Computed values

crystal	symmetry	system	functional	theoretical VBM–CBM gap [eV]
NpSi	P2_1/m	(100) biaxial strain, ε∥ = +4.5%, ε⊥ = 0	HSE06	0.00
Al2Li3PdZr2	P3m1	-	r2SCAN	0.00
TaLi7O6	R3	under biaxial strain of +1% in the (10-10) plane	DD-r2SCANH	7.56
Al3IrTa2	P6_3/mmc	external pressure of 4 GPa	HSE06	0.00
ReV2S4Se2	P3m1	in the unit cell of Ta2ReS4Se2	HSE06+D3(BJ)	0.00
Ti3ZrS3Se5	Cm	-	OFR2	0.00
arsenopyrite-type iridium pernitride	-	-	HSE12s	1.03
MoPd6Au2	C2/m	-	WC	0.00